Computed values

Formula & Symmetry & Functional & Result \\
\hline
Na$_2$CaF$_4$ & I4$_1$/amd, tetragonal & DFT-r2SCAN & volume 13 Å³/atom \\
Rb$_2$PuBr$_4$Cl$_2$ & C2/m, monoclinic & r2SCAN+U & energy above hull 8 meV/atom; density 4.29 g/cm³ \\
CaIr$_2$Zn$_9$ & I4$_1$/amd, tetragonal & DFT-r2SCAN & permittivity at 633 nm (ε1) -8.3; permittivity at 633 nm (ε2) 17 \\
Sc$_6$Co$_2$Cu & Immm, orthorhombic & DFT-r2SCAN & states at the Fermi level per eV per atom of its element (Sc 3d) 0.97; states at the Fermi level per eV per atom of its element (Co 3d) 0.55; states at the Fermi level per eV per atom of its element (Cu 3d) 0.13 \\
Mn$_3$Nb(PO$_4$)$_4$ & P1, triclinic & r2SCAN+U & elastic constant (C45) 2.2 GPa; elastic constant (C46) 2.6 GPa; elastic constant (C56) -1.3 GPa \\
Pd$_8$AuSi$_2$ & Immm, orthorhombic & DFT-r2SCAN & nearest neighbours (Pd–Si) 2.47 Å; nearest neighbours (Pd–Pd) 2.66 Å; nearest neighbours (Pd–Au) 2.70 Å \\
Ni$_9$PtGe$_2$ & P4/mmm, tetragonal & DFT-r2SCAN & interband ε2 (3 eV) 10; interband ε2 (5 eV) 7.1 \\
NaZnPO$_4$ & I$\bar{4}$, tetragonal & DFT-r2SCAN & energy above hull 9 meV/atom; cohesive energy 4.74 eV/atom; density 3.17 g/cm³ \\